Computed values

Fe4CoPdNi2 (space group No. 38), +4.5% biaxial strain parallel to (001)
functional: GGA-PBEsol
cell volume per atom: 12.1 Å^3/atom